DFT results

We ran DFT (PBEsol) on orthorhombic Rb2TlBr3 (space group Immm, orthorhombic) and found that its wavenumber of the lowest-lying optical phonon at the Brillouin zone centre (negative if imaginary) is 28.16 cm⁻¹, its direction-averaged optical dielectric constant is 3.280 and its static refractive index n(0) averaged over directions is 1.811.
We ran PET-OMat-S+D3(BJ) (machine-learned potential) on monoclinic SnF4 (space group C2/c, monoclinic) and found that its wavenumber of the lowest-lying optical phonon at the Brillouin zone centre (negative if imaginary) is 114.0 cm⁻¹.
We ran rVV10 on triclinic C16H15 (space group P-1, triclinic) (P = 1 GPa) (remark: doubtful: the cell isn't fully relaxed) and found that its wavenumber of the lowest-lying optical phonon at the Brillouin zone centre (negative if imaginary) is 60.87 cm⁻¹.
We ran hybrid DFT (HSE06) on HfPdAu (space group I4mm) and found that its wavenumber of the lowest-lying optical phonon at the Brillouin zone centre (negative if imaginary) is 121.1 cm⁻¹.
We ran DFT (r2SCAN) on trigonal KZnCoH6 (space group P312, trigonal) and found that its wavenumber of the lowest-lying optical phonon at the Brillouin zone centre (negative if imaginary) is 88.82 cm⁻¹.
When Cu3NO3Se (space group R3c) is calculated with MACE-MPA-0 (machine-learned potential), the wavenumber of the lowest-lying optical phonon at the Brillouin zone centre (negative if imaginary) is 22.04 cm⁻¹.
When monoclinic CuHgF5 (space group C2/m, monoclinic) is calculated with SevenNet-0 (machine-learned potential), the wavenumber of the lowest-lying optical phonon at the Brillouin zone centre (negative if imaginary) is 73.16 cm⁻¹.
We ran PET-OMat-S (machine-learned potential) on GaAlPSb (space group Pmc21) and found that its wavenumber of the lowest-lying optical phonon at the Brillouin zone centre (negative if imaginary) is 55.20 cm⁻¹.